Calculated properties

Formula & System & Functional & Remark & Energy of reaction with all species adsorbed separately [eV] \\
\hline
reaction cyclo[C(CH(CH3)2)CHCHC(CH3)(O)CHCH]* → cymene* + O* on Ru(10-11) & cymene: p-cymene & rev-vdW-DF2 & not checked against measurements & -1.17 \\